DFT results

We ran DFT-PBE on InBN2 (P3m1) and found that its mean electron effective mass is 0.19 m_e.

When monoclinic AlBN2 (C2/m) is calculated with SevenNet-0 (machine-learned potential) (remark: doubtful: it includes the strain energy of another functional's geometry), the formation energy is -0.89 eV/atom.

When PbSrTi2O6 (P4/mmm) is calculated with DFT-PBE (remark: doubtful), the hole mass (harmonic mean over directions) is 1.465 m_e.

When Si2GeO6 (C2) (+1.6% biaxial strain in the (010) plane) is calculated with DFT-PBE, the longest distance from O to its first shell of neighbours is 1.759 Å and the strain normal to the (010) plane is -0.434 %.

When cubic NbNiAl2 (Fm-3m) (P = 4.5 GPa) is calculated with RPBE, the density of states within about 0.2 eV of the Fermi level is 1.034 states/eV per atom and the mean Fermi velocity is 2.744 10⁵ m/s.

When hexagonal Li2Ag (P6/mmm) is calculated with WC, the density of states within about 0.2 eV of the Fermi level is 0.340 states/eV per atom and the mean Fermi velocity is 7.876 10⁵ m/s.

When rhombohedral CoNi4Si10 (R-3m) is calculated with PET-OMat-S (machine-learned potential), the volume is 13.2 Å³/atom.

We ran DFT-PBE on Na2H4NiSe2O10 (P-1) (+2% biaxial strain in the (100) plane, other dimensions held) and found that its largest spin moment on one atom is 1.610 μB, its energy relative to the unstrained cell is 1.905 meV/atom and its mean in-plane stress, positive in tension is 1.760 GPa.